Computed values

According to r²SCAN+U shifted to the HSE06 gap, Tb2Co(SO4)2(TeO3)2 (P-1) (remark: 4f levels left out) has an onset of direct absorption at 1 per μm of 5.20 eV, a calculated onset above band gap of 0.46 eV, an onset of direct absorption at 10 per μm of 6.05 eV, a direct absorption at 589 nm of 0.00 per μm and an efficiency of an ideal solar cell 0.5 μm thick by direct absorption of 0.0 %. At the DFT (r2SCAN) level, Sr4Mg6F19 (strontium magnesium fluoride) (I23) shows a net moment of 0.00 μB/atom. At the r²SCAN+rVV10 level, the 121Sb Mössbauer parameters of Ba2MgZnSb4 (barium magnesium zinc antimonide) (I-4m2) shows a mean isomer shift against InSb of -0.22 mm/s. At the hybrid DFT (HSE06) level, Na2AsH (I4mm) shows a calculated band gap of 1.72 eV.